Simulation summary

vanadium aluminum carbide in P63/mmc, diffusion of interstitial H, H in 1-fold C coordination at the rate-determining saddle point for three-dimensional diffusion; r2SCAN; nearest H–C separation 1.16 angstrom; distance between the H atom and the closest C site of the perfect lattice 1.09 angstrom; jump length of H 3.88 angstrom